DFT results

rock-salt NbC (Fm-3m), (001) surface, 6.7 Å film / PBE / mean distance to the nearest neighbour 2.166 Å / distance between the film's outermost nuclei 4.609 Å / shortest distance between two atoms 2.087 Å